Calculations on Ga4NAs2Sb (No. 82) with GGA-PBEsol yield an elastic stiffness c44 of 54.83 GPa, a polycrystalline Poisson's ratio ν (Hill average) of 0.271, an estimated Vickers hardness (empirical correlation) of 6.458 GPa, a longitudinal sound velocity v_l (polycrystalline) of 4.872 km s⁻¹, a shear sound speed (polycrystalline) of 2.733 km s⁻¹ and a θ_D^el of 331.1 K.